Si(111), with one H on each top Si atom, etch step (*Si)SiH2(OH) + H2O(g) → *SiH + SiH2(OH)2(g) (H2O breaking the last Si-Si back bond), 1.15 nm² cell by HSE06-D3(BJ)//r2SCAN+rVV10 with a CCSD(T) cluster correction (remark: not checked against measurements) => adsorption energy E_ads before reaction (negative = exothermic) -0.33 eV, reaction energy from separated reactants to separated products -0.79 eV, energy of reaction from infinitely separated reactants to surface-bound products prior to desorption -0.98 eV, E_des of the gaseous product 0.19 eV
amorphous SiO2 with 4.1 OH per nm², etch step (*O)SiF3 + HCl(g) → *OH + SiClF3(g) (HCl breaking the last Si-O back bond; once the site has reacted with 2 HF), at a site where one Si atom starts bonded to F at 1.56, F at 1.57, F at 1.57, O at 1.60 Å, 1.45 nm² cell by RPBE//r2SCAN+rVV10 (remark: not checked against measurements; one patch of a glass that a learned potential made; one site of one small amorphous model; the surface is metastable, as it has a lower form) => E_ads before reaction (negative = bound) -0.04 eV, reaction energy from the separated reactants to the separated products 0.07 eV, energy of reaction at the most favorable site found, from isolated reactants to desorbed products -0.01 eV, energy change from the separated reactants to the products as adsorbed, desorption not included 0.13 eV